Calculated properties

1. LaY2Ir7Cu2 (C2/m), Lu substituting for Y, 1 in 6: optB88-vdW DOS near EF (about ±0.4 eV) 0.724 states/eV per atom
2. monoclinic ordered Cd0.5Zn0.5Te (Cm, monoclinic), Hg substituting for Cd (Hg_Cd) (site 3 of 4), 12.5% Hg: HSE06 calculated width of the largest electronic gap close to EF 1.614 eV, calculated energy separation between the highest filled and lowest empty states 1.614 eV